Simulation summary

| Compound | Space group | Case | Functional | Remark | Result | lab value |
|---|---|---|---|---|---|---|
| lanthanum lead titanium oxide La$_{2}$PbTiO$_{6}$ | R3 | substitutional Cu impurity at the Pb site (Cu$_{\mathrm{Pb}}$), 1 out of 4 | PBEsol | - | calculated maximum bandgap in the neighbourhood of the Fermi energy 2.277 eV; calculated occupied-unoccupied gap 0.000 eV | - |
| lead tin telluride PbSnTe$_{2}$ | Amm2 | - | rev-vdW-DF2 | - | calculated maximum bandgap in the neighbourhood of the Fermi energy 0.239 eV; calculated occupied-unoccupied gap 0.239 eV | - |
| tantalum oxide Ta$_{2}$O$_{5}$ | Cmmm | substitutional Ce impurity at the Ta site (Ce$_{\mathrm{Ta}}$), 1 out of 12 | r2SCAN+D3(BJ) | - | calculated maximum bandgap in the neighbourhood of the Fermi energy 2.471 eV; calculated occupied-unoccupied gap 0.000 eV | undoped Ta2O5 (phase not stated): band gap = 3.9 eV |
| calcium copper platinum oxide CaCuPtO$_{4}$ | Imma | substitutional Ag impurity at the Cu site (Ag$_{\mathrm{Cu}}$), 1 out of 4 | PBEsol0 | doubtful: the moment doesn't fit the electron count, so bands are partly filled on this k-mesh | calculated maximum bandgap in the neighbourhood of the Fermi energy 1.766 eV; calculated occupied-unoccupied gap 0.000 eV; net spin magnetic moment per cell 3 Bohr magnetons; highest spin moment of any atom 0.711 Bohr magnetons | - |
| GeSi11 | C222 | - | PBEsol | - | calculated maximum bandgap in the neighbourhood of the Fermi energy 0.443 eV; calculated occupied-unoccupied gap 0.443 eV | - |
| Sr3VN3 | Cmcm | neutral N interstitial, 28-atom cell | BLYP | doubtful | calculated maximum bandgap in the neighbourhood of the Fermi energy 0.813 eV | - |
| Cd4SiSe6 | Cc | P substituting for Se (site 2 of 6), 1 in 24 | HSE06 | - | calculated maximum bandgap in the neighbourhood of the Fermi energy 1.293 eV; calculated occupied-unoccupied gap 0.000 eV | undoped Cd4SiSe6 (Cc): band gap = 1.74 eV (single crystal, direct, photocurrent quantum yield spectra) |
| double perovskite MgLa$_{2}$ZrO$_{6}$ | - | substitutional Ba impurity at the La site (Ba$_{\mathrm{La}}$), 1 out of 8 | r2SCANh | - | calculated maximum bandgap in the neighbourhood of the Fermi energy 4.600 eV; calculated occupied-unoccupied gap 1.119 eV; net spin magnetic moment per cell 1 Bohr magnetons; highest spin moment of any atom 0.701 Bohr magnetons | - |
| SiO$_{2}$ | Cmc2$_{1}$ | - | r²SCAN | - | calculated maximum bandgap in the neighbourhood of the Fermi energy 6.224 eV; calculated occupied-unoccupied gap 6.224 eV | SiO2 (amorphous, fused silica): band gap = 9.0 eV (298 K) |
| GeSi$_{7}$ | P$\bar{4}$m2 | - | HSE06 | - | calculated maximum bandgap in the neighbourhood of the Fermi energy 1.092 eV; calculated occupied-unoccupied gap 1.092 eV | - |
| Mg$_{2}$SiO$_{4}$ | I4$_{1}$/amd | - | MS-PBEl | - | calculated maximum bandgap in the neighbourhood of the Fermi energy 5.745 eV; calculated occupied-unoccupied gap 5.745 eV | Mg2SiO4 (forsterite, Pnma): band gap = 8.4 eV (single crystal) |
| strontium niobium oxide Sr$_{2}$Nb$_{2}$O$_{7}$ | C2/m | neutral Nb vacancy (V$_{\mathrm{Nb}}$), periodic cell with 33 atoms | HSE06 | - | calculated maximum bandgap in the neighbourhood of the Fermi energy 2.715 eV; calculated occupied-unoccupied gap 2.715 eV; net spin magnetic moment per cell 3 Bohr magnetons; highest spin moment of any atom 0.843 Bohr magnetons | undoped Sr2Nb2O7 (phase not stated): band gap = 3.9 eV (indirect, with tail to 3.4 eV, photoelectrolysis quantum efficiency) |